PBEsol+DMFT gives alpha-PbO2-type titanium dioxide a largest lasting magnetic moment of any d shell in the paramagnetic regime of 0.010 μB and a largest instantaneous d-shell magnetic moment of 1.154 μB.
DFT-PBEsol gives neutral antisite aluminum on the platinum sublattice (Al$_{\mathrm{Pt}}$) in AlPtTa (F$\bar{4}$3m, #216) (simulation box of 24 atoms) (remark: doubtful: the moment doesn't fit the electron count, so bands are partly filled on this k-mesh) a net μ$_{spin}$ per cell of 0.779 μB and a maximum local spin moment of 0.100 μB.
DFT-PBEsol gives antimony replacing sulfur (Sb$_{\mathrm{S}}$) in CuBSSe (Cc, #9) (1 out of 10) (remark: doubtful) a net μ$_{spin}$ per cell of 0.184 μB and a maximum local spin moment of 0.020 μB.
DFT-r2SCAN predicts that the (101) surface of Ta4GeSi (P4/mcc) (5.9 Å film) has a workfunction of 3.9 eV.
PBEsol+D3 predicts that a (101)-oriented surface of Al$_{5}$Cu (P4/mmm, #123) (13.6 Å thick layer) has a workfunction of 4.0 eV.
DFT-r2SCAN gives lead replacing zirconium (Pb$_{\mathrm{Zr}}$) in Nb$_{3}$ZrC$_{2}$N$_{2}$ (P4/mmm, #123) (1 out of 4) a ΔE$_{sub}$ of 7.8 eV.
DFT-r2SCAN predicts that Si substituting for P (site 1 of 3) in In8P3Sb5 (P4mm) (1 in 6) has a unit-cell edge length a of 5.706 Å, a cell length c of 13.01 Å, a mean separation between the doped site and its nearest neighbour (NN) of 2.256 Å and a per-atom volume change ΔV/V$_{0}$ of -0.405 %.
MACE-MPA-0 (machine-learned potential) gives InZnSc (P6$_{3}$mc, #186) a ΔH$_{f}$ of -0.4 eV per atom.
DFT-HSE06 predicts that Pt$_{4}$Pd$_{4}$Fe (C2/m, #12) (remark: doubtful: it includes the strain energy of another functional's geometry) has a ΔH$_{f}$ of -0.2 eV per atom.
r²SCAN+D3(BJ) gives a 2D sheet of Sn$_{3}$S$_{3}$Se$_{2}$Te (Cm, #8) (1 monolayer) a ΔH$_{f}$ of -0.4 eV per atom.
DFT (LDA) gives neutral antisite sulfur on the selenium sublattice (S$_{\mathrm{Se}}$) (site 7 of 7) in Sn$_{2}$Ti$_{2}$SSe$_{7}$ (P3m1, #156) (supercell size: 36 atoms, reference: pure elements) (remark: doubtful: it includes the strain energy of another functional's geometry) a formation energy of -0.4 eV.
r²SCAN+D4 predicts that bismuth replacing sulfur (Bi$_{\mathrm{S}}$) (site 1 of 3) in wurtz-stannite CdCu$_{2}$SiS$_{4}$ (1 out of 16) has a net μ$_{spin}$ per cell of 1 μB and a maximum local spin moment of 0.191 μB.